1. As4Mg4Pd5 in P-43m, no. 215: r2SCAN meta-GGA density 6.75 g/cm³, cohesive energy 3.54 eV/atom, states at Fermi level 0.376 per eV per atom
2. Rb3PO4 in P213: r2SCAN meta-GGA density 3.90 g/cm³, energy above competing phases 18 meV/atom, cohesive energy 4.46 eV/atom
3. Ba2O6PY in Fm-3m, no. 225: r²SCAN+rVV10 density 6.37 g/cm³, energy above competing phases 251 meV/atom, cohesive energy 6.06 eV/atom
4. BaCl4Ga2 in P4/mmm, no. 123: r²SCAN+D3 density 3.10 g/cm³, energy above competing phases 264 meV/atom
5. Hg2ZnBr6 in C222: r²SCAN+rVV10 density 5.53 g/cm³, cohesive energy 2.00 eV/atom
6. C2CaLi3 in P-1, no. 2: r2SCAN meta-GGA density 1.46 g/cm³, energy above competing phases 91 meV/atom, cohesive energy 3.72 eV/atom, states at Fermi level 0.26 per eV per atom
7. Li2AgGe in R-3m: r²SCAN+rVV10 density 5.38 g/cm³, energy above competing phases -30 meV/atom, cohesive energy 2.93 eV/atom, states at Fermi level 0.14 per eV per atom
8. Ag3Br9Sb2 in P3, no. 143: r2SCAN meta-GGA density 4.57 g/cm³, energy above competing phases 30 meV/atom, cohesive energy 2.39 eV/atom